Q: What does HSE06 ΔSCF give for an O atom (bonded to 4 Hf at 2.11 to 2.52 Å; 2.5 Å from the defect's centre; 2.6 Å into the monoclinic HfO2 from the interface) at an O vacancy (charge 0; 1.5 Å into the monoclinic HfO2 from the interface) in a stack of monoclinic-phase (001) HfO2 on top of a-SiO2 (remark: atoms' shifts narrowly missed their lab check; one small model of the interface)?
A: The O 1s core-level shift relative to the same atom in the defect-free structure is 0.04 eV.